When a neutral Sc-on-Mg antisite in MgScPdNi (F-43m) (32-atom cell, from the pure elements) is calculated with HSE06 (remark: doubtful: it includes the strain energy of another functional's geometry), the formation energy E<sub>f</sub> is -0.34 eV.
We ran PBEsol on neutral Si<sub>Zn</sub> (4-fold site) in MgZn<sub>3</sub>Si<sub>2</sub>O<sub>8</sub> (Imm2) (28-atom cell, from the pure elements) and found that its formation energy E<sub>f</sub> is 2.23 eV.